Simulation summary

formula; symmetry; case; theory; remark; result
Ga1 Li1 Mo1 Os1; F-43m, #216; -; DFT-HSE06; -; "average DOS within approximately ±0.2 eV of the Fermi level 0.041 states/eV per atom; Hill shear modulus 93.08 GPa; Young's modulus (Voigt–Reuss–Hill average) 243.8 GPa; elastic stiffness constant C11 289.7 GPa; elastic stiffness constant C12 175.3 GPa; elastic stiffness constant C44 129.1 GPa"
Ta1 Ti3; I4/mmm, #139; cell parameters taken from TaAl3; DFT-HSE06; -; "average DOS within approximately ±0.2 eV of the Fermi level 0.991 states/eV per atom; average band velocity magnitude at EF 3.795 10⁵ m/s"
ordered SnS0.5Se0.5Te; P3m1, #156; -; r²SCAN+rVV10; doubtful: it relaxed to a cell whose proportions differ from the given one's by over 8%; average DOS within approximately ±0.2 eV of the Fermi level 0.187 states/eV per atom
B2 MgLa; Pm-3m, #221; -; DFT-HSE06; -; "average DOS within approximately ±0.2 eV of the Fermi level 0.883 states/eV per atom; average band velocity magnitude at EF 3.924 10⁵ m/s"
S1 V1; P-6m2, #187; -; optB88-vdW; -; "average DOS within approximately ±0.2 eV of the Fermi level 0.786 states/eV per atom; average band velocity magnitude at EF 3.323 10⁵ m/s"
Fe2 In1 Nb1; Fm-3m, #225; (110) biaxial strain, ε = +1%; DFT-PBEsol; -; "average DOS within approximately ±0.2 eV of the Fermi level 0.335 states/eV per atom; average band velocity magnitude at EF 1.655 10⁵ m/s; energy relative to the unstrained structure 3.204 meV/atom; half-trace of the in-plane stress tensor (compression negative) 3.594 GPa"
Ag1 N2 Si1 Ti4; P-6m2, #187; -; HSE12s+SOC; -; average DOS within approximately ±0.2 eV of the Fermi level 0.329 states/eV per atom
Pt2Cd3; P-3m1; -; DFT-r2SCAN; -; average DOS within approximately ±0.2 eV of the Fermi level 0.355 states/eV per atom
Y2ZnIn; Amm2; -; rev-vdW-DF2; -; "average DOS within approximately ±0.2 eV of the Fermi level 1.064 states/eV per atom; average band velocity magnitude at EF 2.659 10⁵ m/s"
Ta3Fe; P4/mmm; -; revTPSS; -; "average DOS within approximately ±0.2 eV of the Fermi level 0.686 states/eV per atom; average band velocity magnitude at EF 4.898 10⁵ m/s; spin polarization ratio near the Fermi energy 22.17 %; maximum site-projected spin moment 1.087 μB"
MgHfPtZn; F-43m; at 10 GPa; LAK; -; "average DOS within approximately ±0.2 eV of the Fermi level 0.375 states/eV per atom; average band velocity magnitude at EF 4.424 10⁵ m/s"
Ag2 Cu1 Mg1; I4/mmm, #139; (110) biaxial strain, ε = +1.2%; HSE12s; -; "average DOS within approximately ±0.2 eV of the Fermi level 0.253 states/eV per atom; average band velocity magnitude at EF 14.65 10⁵ m/s; energy relative to the unstrained structure 2.203 meV/atom; half-trace of the in-plane stress tensor (compression negative) 1.651 GPa"
CaPd2Ga3; P6/mmm; -; TM; -; average DOS within approximately ±0.2 eV of the Fermi level 0.473 states/eV per atom
Ca1 In1 Li1 Lu1; F-43m, #216; -; DFT-HSE06; -; "average DOS within approximately ±0.2 eV of the Fermi level 0.491 states/eV per atom; average band velocity magnitude at EF 4.997 10⁵ m/s; Hill shear modulus 29.99 GPa; Young's modulus (Voigt–Reuss–Hill average) 72.01 GPa; elastic stiffness constant C11 65.38 GPa; elastic stiffness constant C12 27.39 GPa"
Ag1 Au2 Ca1 Zn2; P-3m1, #164; (0001) biaxial strain, ε = -1%; DFT-HSE06; -; "average DOS within approximately ±0.2 eV of the Fermi level 0.316 states/eV per atom; half-trace of the in-plane stress tensor (compression negative) -1.695 GPa"
DyV2O6; P-31m; -; DFT-r2SCAN; -; "average DOS within approximately ±0.2 eV of the Fermi level 0.680 states/eV per atom; spin polarization ratio near the Fermi energy -100 %; maximum site-projected spin moment 4.772 μB"
Cr1 Rh3; Pm-3m, #221; -; SCAN; -; "average DOS within approximately ±0.2 eV of the Fermi level 0.980 states/eV per atom; average band velocity magnitude at EF 4.818 10⁵ m/s; spin polarization ratio near the Fermi energy 23.55 %; maximum site-projected spin moment 2.847 μB"
Ag1 Ba1 Ge1 Zn2; I4mm, #107; cell parameters taken from BaMg2AgGe; DFT-r2SCAN; -; "average DOS within approximately ±0.2 eV of the Fermi level 0.406 states/eV per atom; directionally averaged bare plasma frequency 4.287 eV; free-carrier plasma energy in the ab plane 4.305 eV; c-axis unscreened plasma energy 4.251 eV; ⟨ρλ⟩ (orientational average) 18.48 10⁻¹⁶ Ω m²; ρλ figure of merit for basal-plane transport 17.23 10⁻¹⁶ Ω m²"
Mg1 Sc2 Si2; P4/mbm, #127; cell parameters taken from Sc2AlSi2; HSEsol; doubtful; average DOS within approximately ±0.2 eV of the Fermi level 0.299 states/eV per atom
Al2 Au2 Ga1 Ni1 Ti3; Amm2, #38; cell parameters taken from Ti3Rh2NiGaAl2; DFT-PBEsol; -; average DOS within approximately ±0.2 eV of the Fermi level 0.738 states/eV per atom
B2 CoGa; Pm-3m, #221; +1% axial strain in the [001] direction; DFT-PBEsol; doubtful: the average over energy may be far from the value at the Fermi level itself, and can even change the other way; "average DOS within approximately ±0.2 eV of the Fermi level 0.681 states/eV per atom; average band velocity magnitude at EF 2.690 10⁵ m/s"
Ba1 Ga2 Mg1 Zn1; I-4m2, #119; cell parameters taken from BaZnGa2Al; DFT-r2SCAN; -; "average DOS within approximately ±0.2 eV of the Fermi level 0.403 states/eV per atom; directionally averaged bare plasma frequency 4.946 eV; free-carrier plasma energy in the ab plane 4.704 eV; c-axis unscreened plasma energy 5.397 eV; ⟨ρλ⟩ (orientational average) 15.60 10⁻¹⁶ Ω m²; ρλ figure of merit for basal-plane transport 16.44 10⁻¹⁶ Ω m²"
Ga1 Mn1 V1; I4mm, #107; +1.5% axial strain in the [001] direction; MN15-L; -; "average DOS within approximately ±0.2 eV of the Fermi level 0.932 states/eV per atom; average band velocity magnitude at EF 2.468 10⁵ m/s"
C1 N1 O2 Sc4; I4/mmm, #139; -; DFT-PBEsol; -; "average DOS within approximately ±0.2 eV of the Fermi level 0.185 states/eV per atom; Hill shear modulus 150.8 GPa; Young's modulus (Voigt–Reuss–Hill average) 360.0 GPa; elastic stiffness constant C11 401.4 GPa; elastic stiffness constant C12 91.02 GPa; elastic stiffness constant C13 85.28 GPa"
Ca2 Sr1 Zn1; P4/mmm, #123; -; DFT-HSE06; -; "average DOS within approximately ±0.2 eV of the Fermi level 0.694 states/eV per atom; average band velocity magnitude at EF 4.730 10⁵ m/s; Hill shear modulus 11.71 GPa; Young's modulus (Voigt–Reuss–Hill average) 29.25 GPa; elastic stiffness constant C11 38.26 GPa; elastic stiffness constant C12 7.31 GPa"
In1 Ir1 Li2; F-43m, #216; -; DFT-HSE06; -; "average DOS within approximately ±0.2 eV of the Fermi level 0.267 states/eV per atom; average band velocity magnitude at EF 9.407 10⁵ m/s"
Zr2N; P42/mnm; on the lattice of Ti2N; MN15-L; -; average DOS within approximately ±0.2 eV of the Fermi level 0.502 states/eV per atom
Fe1 Ga2 Si1; P63/mmc, #194; -; WC; -; average DOS within approximately ±0.2 eV of the Fermi level 0.406 states/eV per atom
Au7 Pd1; Fm-3m, #225; -; TPSS; -; average DOS within approximately ±0.2 eV of the Fermi level 0.311 states/eV per atom
C2 Ge1 Nb4 Zn1; P-6m2, #187; -; rSCAN; -; average DOS within approximately ±0.2 eV of the Fermi level 0.404 states/eV per atom
AlCu; P6/mmm; -2.4% uniaxial strain along [1-100]; DFT-r2SCAN; -; "average DOS within approximately ±0.2 eV of the Fermi level 0.282 states/eV per atom; energy relative to the unstrained structure 3.389 meV/atom; uniaxial stress (tension positive) -3.343 GPa"
Cu1 Ir1 Rh1 Ti1; F-43m, #216; -; DFT-HSE06; -; "average DOS within approximately ±0.2 eV of the Fermi level 0.462 states/eV per atom; average band velocity magnitude at EF 5.980 10⁵ m/s"